First-principles data

clean Mo(110), N atom (in C4H12NSi; bonded to 2 C and Si, and to Mo of the surface) of reacted SiMe3(NMe2) (split into C4H12NSi (on Mo) and CH3 (on Mo)), coverage 0.89 × 10¹⁴ cm⁻² by r²SCAN ΔSCF on r²SCAN+rVV10 geometries (remark: not checked against measurements; other products may be lower) => N 1s binding energy plus the adsorbate-free surface's work function, minus the 1s binding energy of N bonded to 2 C and one Si in gas-phase Me3SiNMe2 0.04 eV, ΔBE_initial(N 1s) vs. N bonded to 2 C and Si in Me3SiNMe2(g), with Φ of the adsorbate-free surface added 2.68 eV, screening part of the nitrogen 1s core-level shift measured from N with 2 C and one Si as bonded neighbours in SiMe3(NMe2) vapour (aligned to the vacuum level by adding the adsorbate-free work function) -2.64 eV
gaseous MgCl(NCO) by PBE0-D3(BJ) => distance from the central Mg to the ligand Cl atom 2.167 Å, distance from the central Mg to the ligand N atom 1.861 Å, intrinsic atomic orbital charge on the central Mg 1.65 e, Bader charge of the central Mg atom 1.73 e
subsurface interstitial Cl under the Al-terminated θ-CuAl2(001) surface, 1.4 Cl atoms/nm², most stable site up to 2.15 Å deep by rev-vdW-DF2 => largest host-lattice atomic displacement u_max 0.97 Å, strain energy in the host matrix 1.86 eV
monoclinic HfO2 [#14], silicon–nitrogen complex (Si_Hf–N_i), charge 0, spin 1/2, about C1 symmetry, nucleus: N with 1 O at 1.33 Å, 1 Si at 1.87 Å and 2 Hf at 2.32 to 2.77 Å, part of the defect and with the most spin by DFT-HSE06 (remark: this charge is never the stable one) => isotropic ¹⁴N hfcc 28.6 MHz, ¹⁴N dipolar HFCC A_dip (A∥ = A_iso + 2A_dip) 37.7 MHz, ¹⁴N quadrupole coupling constant e²qQ/h -5.23 MHz, nuclear quadrupole coupling asymmetry η 0.55, net unpaired spin inside the atomic Voronoi polyhedron 0.721 electrons, s-orbital spin population in the atom's PAW sphere 0.019 electrons
the gas-phase ion-pair formation e⁻ + TiF → Ti⁺ + F⁻ + e⁻ by CCSD(T)//ωB97X-D3(BJ) (remark: not checked against measurements) => thermochemical threshold at 0 K 9.44 eV
a-HfO2/a-Al2O3 stack, Hf atom (bonded to 6 O at 1.99 to 2.63 Å; 2.1 Å from the defect's centre; 2.8 Å into the amorphous HfO2 from the interface) at an O vacancy (charge 0; 1.7 Å into the amorphous HfO2 from the interface) in a stack by PBEsol ΔSCF on HSE06 geometries (remark: atoms' shifts narrowly missed their lab check; one small model of the interface; the frozen core made Hf's shifts 21% too large in test molecules) => Hf 4f core-level shift with respect to the mean binding energy in the interior of a-HfO2 without the defect 0.07 eV, initial-state part of ΔEB(Hf 4f) w.r.t. the mean EB of interior sites in amorphous HfO2 with the defect absent 0.43 eV, screening contribution to the Hf 4f binding-energy shift with respect to the average inside the a-HfO2 without the defect -0.36 eV
Cu(111) slab, initially bare, with Cl surface coverage of 9.1 atoms per square nanometre, reaction HCl(g) → Cl(surface) + 1/2 H2(g), simulation cell with a 0.66 nm² cross-section parallel to the surface by r²SCAN+rVV10 (remark: this method missed its lab check) => mean reaction energy between zero coverage and this coverage -0.97 eV
h-BN [P63/mmc], B on N's site, at the measured lattice, charge -2, atom: N with 3 B at 1.42 to 1.55 Å, 2.8 Å from the defect by r²SCAN ΔSCF (remark: such values missed their lab check) => N 1s core-level shift (CLS) referenced to the ideal bulk crystal -2.63 eV, initial-state N 1s binding-energy shift with respect to the pristine crystal -2.43 eV, final-state term of the N 1s CLS (referenced to the defect-free bulk) -0.20 eV
amorphous SiO2 with 4.1 OH per nm², reaction Mo(CO)6 → Mo(CO)5* + CO at a full inhibitor layer of butylphosphonic acid (bound by BuPO3H2 + OH* → PC4H10O3* + H2O; 3.4 per nm²), 1.45 nm² cell by rev-vdW-DF2//r²SCAN+rVV10 (remark: not checked against measurements; from a constrained structure, not a true saddle; one patch of a glass that a learned potential made; the slab has a lower form) => TS energy relative to separated reactants 1.99 eV, activation energy Ea referenced to the adsorbed state 2.64 eV, change in transition-state energy due to the inhibitor (inhibited − uninhibited, most favorable site on each) 1.47 eV
clean Ta(110), surface Ta atom (bonded to 10 Ta, and to C of the adsorbate; 0.1 Å above the adsorbate-free surface's top heavy atom) beside reacted acetic acid (split into C2H3O (on Ta) and OH (on Ta)), coverage 0.81 × 10¹⁴ cm⁻² by r²SCAN ΔSCF on r²SCAN+rVV10 geometries (remark: other products may be lower) => binding energy Eb of the tantalum 4f7/2 level with respect to the Fermi energy after calibration to one experimental line 22.18 eV, Ta 4f7/2 core-level shift with respect to the substrate line 0.61 eV, Ta 4f7/2 CLS in the initial-state approximation, relative to the substrate peak 0.69 eV, final-state contribution to the Ta 4f7/2 core-level shift relative to the substrate peak -0.08 eV
c-BAs, selenium incorporated on the arsenic sublattice (Se_As), q = +1, defect density 1×10²⁰ cm⁻³, without phonon-carrier scattering by PBEsol (partly with r²SCAN force constants) + T-matrix and Boltzmann transport (remark: the same calculation in r2SCAN missed its lab check on dopants that give free carriers) => average phonon-defect scattering rate at 1.5 THz due to the mass difference only 0.00077 ns⁻¹, average phonon-defect scattering rate at 2 THz due to the mass difference only 0.0027 ns⁻¹, average phonon-defect scattering rate at 3 THz due to the mass difference only 0.019 ns⁻¹, average phonon-defect scattering rate at 4 THz due to the mass difference only 0.13 ns⁻¹, average phonon-defect scattering rate at 6 THz due to the mass difference only 0.53 ns⁻¹, average phonon-defect scattering rate at 8 THz due to the mass difference only 0.81 ns⁻¹
*RuO3 → *RuO2 + *O on RuAl(100) (Al-terminated) by r²SCAN+rVV10//rev-vdW-DF2 (remark: the same calculation in rev-vdW-DF2 missed its lab check) => energy barrier for the surface reaction from the adsorbed initial state 0.31 eV, transition-state energy relative to the gas-phase reactant -6.59 eV
gas-phase dissociative ionization e⁻ + SnH2(thf) → SnH(thf) + H⁺ + 2 e⁻, thf: tetrahydrofuran by CCSD(T)//ωB97X-D3(BJ) (remark: not checked against measurements) => thermochemical threshold at 0 K 16.37 eV
Os2Lu [#194] by RPBE + Boltzmann transport (remark: the same calculation in r2SCAN missed its lab check; the mean free path is too short for Boltzmann transport to be reliable) => a-axis phonon-limited resistivity at 295 K 115 μΩ-cm, c-axis phonon-limited resistivity at 295 K 45.2 μΩ-cm, orientationally averaged phonon-limited resistivity at 295 K 76.0 μΩ-cm
vacancy-compensated HfO2:Al (space group Pca21, 12.5 at.% Al on a cation basis, 3.12% of O sites empty, dopants filling neighboring cation planes ⊥ c in turn), unclamped Hf28Al4O62 supercell, homogeneous polarization inversion via centrosymmetric Pbcm, O shifting across the cation planes by DFT-r2SCAN (remark: not checked against measurements) => ΔEsw (switching barrier) 131.4 meV per formula unit, energy offset of the reversed-polarization state from the starting state, without dopant migration 0.0 meV per formula unit, half of the polarisation reversal 2P_s along the c-axis 76.1 μC cm⁻²
clean Ru(0001), reaction HfCl4 → HfCl3* + Cl* at a full inhibitor layer of 2,2,6,6-tetramethyl-3,5-heptanedione (enol) (bound by Hthd → C11H19O2* + ½ H2; 1.9 per nm²), less one molecule per cell,, 1.57 nm² surface unit cell, gas-phase pressure of 10 Pa by transition-state theory on optB88-vdW//r²SCAN+rVV10 (remark: not checked against measurements; with estimated vibrations) => Arrhenius activation energy at 250 °C, relative to the adsorbed state 0.15 eV, log10 of the rate constant from the adsorbed state in s⁻¹ at 250 °C 11.6, log10 kr (reverse reaction, kr in s⁻¹) at 250 °C 11.4, log10(forward TOF / s⁻¹) at 250 °C, without the back reaction 4.1
β-Ga2O3 [C2/m], Zr on Ga's site, octahedral Ga site, charge +1, no free-carrier scattering, 1e20 defects/cm³ by HSE06 (partly with r²SCAN force constants) + T-matrix and Boltzmann transport (remark: the same calculation in r2SCAN missed its lab check on dopants that give free carriers; the defect's scattering is probably a little low) => average defect scattering rate of 1.5 THz phonons from the force-constant difference alone 0.61 ns⁻¹, average defect scattering rate of 2 THz phonons from the force-constant difference alone 3.2 ns⁻¹, average defect scattering rate of 3 THz phonons from the force-constant difference alone 44 ns⁻¹, average defect scattering rate of 4 THz phonons from the force-constant difference alone 65 ns⁻¹, average defect scattering rate of 6 THz phonons from the force-constant difference alone 35 ns⁻¹
tetragonal GeO2, indium incorporated on the germanium sublattice (In_Ge), charge state -1, free-carrier scattering neglected, directionally averaged by r²SCAN + T-matrix and Boltzmann transport (remark: this method missed its lab check on dopants that give free carriers; the defect's scattering is probably a little low) => phonon thermal conductivity at 300 K and a defect density of 1 × 10¹⁷ cm⁻³ 53.5 W/mK, κph (T = 300 K, n_def = 1 × 10¹⁸ cm⁻³) 53.3 W/mK, lattice thermal conductivity at 300 K for a defect concentration of 1 × 10¹⁹ cm⁻³ 51.5 W/mK, lattice thermal conductivity κL (300 K, 1e20 defects/cm³) 41.8 W/mK, phononic thermal conductivity at 300 K with 1 × 10²¹ defects per cubic centimetre 22.3 W/mK
Al(N(CH3)2)Br2* → AlBr2* + N(CH3)2* on the Al-terminated Al3Ta(110) surface by optB88-vdW//rev-vdW-DF2 (remark: this method puts whole depositions too far uphill) => energy change of the surface reaction, each species adsorbed on its own 0.63 eV
Ni2Si [#62], (102)-oriented surface, outer planes as cut: Si/Si/Si/Si at depths of 0.0/0.1/0.2/0.3 Å, axes: 5.0 × 3.7 × 7.0 Å by r²SCAN+rVV10//rev-vdW-DF2 (remark: not checked against measurements) => surface energy (at mid-range chemical potentials) 2.57 J/m²
amorphous In-Ga-Zn-O (In:Ga:Zn = 2:1:1), O atom (bonded to 2 In and 2 Zn; 3.34 Å from the defect) at interstitial H (charge -1; as a hydroxyl; nearest metals In at 2.5 Å, In at 2.7 Å, Zn at 2.8 Å, Zn at 2.8 Å and In at 2.9 Å) by DFT-r2SCAN (remark: not checked against measurements; a learned potential made the glass; the structure isn't a minimum in HSE06; metals trap two of the electrons, and in HSE06 such forms are almost never as stable as charge +1; includes a lasting rearrangement of the glass; without the cell's charged background, about 0.2 eV higher per unit of positive charge; with the core hole its sign may differ) => initial-state contribution to the O 1s binding energy shift from the average over O atoms in the defect-free film -0.18 eV, initial-state O 1s core-level binding energy shift relative to the same atom in the defect-free structure 0.04 eV
gas-phase reaction BMe2(NHiPr) → BHMe2 + HN=CMe2 by PBE0-D3(BJ) => magnitude of the imaginary vibrational frequency at the first-order saddle point 199 cm⁻¹, C···H separation in the TS structure for the bond undergoing scission 2.008 Å, B···N separation in the TS structure for the bond undergoing scission 1.749 Å, forming B-H bond length in the transition state 1.246 Å
the gas-phase dissociative ionization e⁻ + BEtCl → BCl⁺ + C2H5 + 2 e⁻ by ωB97M-V//ωB97X-D3(BJ) (remark: not checked against measurements) => thermochemical threshold at 0 K 12.47 eV
coincidence interface of Al-terminated θ-CuAl2(001) with Ti(0001), near-coincidence match 3:15, rotated through 15°, Ti layer strained in plane by 0.1% and -3.6% by r²SCAN+rVV10 (remark: not checked against measurements; an idealized interface; the partner is strained, as a thick film wouldn't be; the partner has distorted; the interface was relaxed in a higher electronic state; its electronic or magnetic state is unsure) => work of cleavage in CuAl2, interfacial layer retained at the interface 2.56 J/m²